Simulation summary

formula	symmetry	functional	result
Sc6Mg2O	Fm-3m	r²SCAN	Sc 3d contribution to N(E_F) in states per eV per Sc atom 1.09; O 2p contribution to N(E_F) in states per eV per O atom 0.053
BiInSbO6	P42nm	r²SCAN	Bi 6s contribution to N(E_F) in states per eV per Bi atom 0.56; Bi 6p contribution to N(E_F) in states per eV per Bi atom 0.011; In 5s contribution to N(E_F) in states per eV per In atom 0.010; In 5p contribution to N(E_F) in states per eV per In atom 0.020; Sb 5s contribution to N(E_F) in states per eV per Sb atom 0.017; Sb 5p contribution to N(E_F) in states per eV per Sb atom 0.025
tetragonal CaSr11	P4/mmm, No. 123	r²SCAN	Sr 4d contribution to N(E_F) in states per eV per Sr atom 0.52; Ca 3d contribution to N(E_F) in states per eV per Ca atom 0.33
orthorhombic IrBa2O3	Immm, No. 71	r²SCAN	Ba 5d contribution to N(E_F) in states per eV per Ba atom 0.040; Ir 5d contribution to N(E_F) in states per eV per Ir atom 1.01; O 2p contribution to N(E_F) in states per eV per O atom 0.16
tetragonal Ir12VHf3	P4/mmm, No. 123	r²SCAN	Hf 5d contribution to N(E_F) in states per eV per Hf atom 0.19; V 3d contribution to N(E_F) in states per eV per V atom 0.45; Ir 5d contribution to N(E_F) in states per eV per Ir atom 0.58
hexagonal Cu2Mg3Y	P6_3/mmc, No. 194	r²SCAN	Y 4d contribution to N(E_F) in states per eV per Y atom 1.66; Cu 3d contribution to N(E_F) in states per eV per Cu atom 0.10
orthorhombic Co2FeHf2	Immm, No. 71	r²SCAN	Hf 5d contribution to N(E_F) in states per eV per Hf atom 0.73; Fe 3d contribution to N(E_F) in states per eV per Fe atom 0.43; Co 3d contribution to N(E_F) in states per eV per Co atom 0.72
HoPd2Si2	I4/mmm	r²SCAN	Ho 5d contribution to N(E_F) in states per eV per Ho atom 0.57; Pd 4d contribution to N(E_F) in states per eV per Pd atom 0.31; Si 3p contribution to N(E_F) in states per eV per Si atom 0.32
orthorhombic InAgEu	Imm2, No. 44	r²SCAN	Eu 5d contribution to N(E_F) in states per eV per Eu atom 0.49; Eu 4f contribution to N(E_F) in states per eV per Eu atom 0.77; Ag 4d contribution to N(E_F) in states per eV per Ag atom 0.044; In 5s contribution to N(E_F) in states per eV per In atom 0.034; In 5p contribution to N(E_F) in states per eV per In atom 0.71
orthorhombic InAuMnTe3	Cmcm, No. 63	r2SCAN+rVV10	Mn 3d contribution to N(E_F) in states per eV per Mn atom 0.19; Au 5d contribution to N(E_F) in states per eV per Au atom 0.12; In 5s contribution to N(E_F) in states per eV per In atom 0.24; In 5p contribution to N(E_F) in states per eV per In atom 0.14; Te 5s contribution to N(E_F) in states per eV per Te atom 0.010; Te 5p contribution to N(E_F) in states per eV per Te atom 0.35
CaMn6Ge6	P6/mmm	r²SCAN	Ca 3d contribution to N(E_F) in states per eV per Ca atom 0.36; Mn 3d contribution to N(E_F) in states per eV per Mn atom 0.61; Ge 4s contribution to N(E_F) in states per eV per Ge atom 0.010; Ge 4p contribution to N(E_F) in states per eV per Ge atom 0.11
monoclinic InPd8Se2	Cm, No. 8	r²SCAN	Pd 4d contribution to N(E_F) in states per eV per Pd atom 0.36; In 5s contribution to N(E_F) in states per eV per In atom 0.084; In 5p contribution to N(E_F) in states per eV per In atom 0.25; Se 4p contribution to N(E_F) in states per eV per Se atom 0.50